DFT results

r2SCAN+rVV10 with PBEsol's Born charges and ε∞ run on rutile TiO2, (101) film at +1% biaxial strain, space group P1, the ideal rutile cell's axes, single domain at 0 K and fixed strain (remark: this method missed its lab check; its symmetry isn't settled; undoped rutile TiO2 comes out much too soft) finished: static relative permittivity εr (lowest principal value) = 223, second-largest eigenvalue of the total (electronic + ionic) dielectric tensor = 265, max. principal static k-value = 550